DFT results

A neutral Ge vacancy in Ge3Pt2 (space group Pnma) (Ge-rich growth conditions, 4c site at fractional coordinates (0.07, 0.25, 0.56)) was studied in r²SCAN, where its formation energy before relaxation equals 1.98 eV and its net moment change equals 0.0 μB.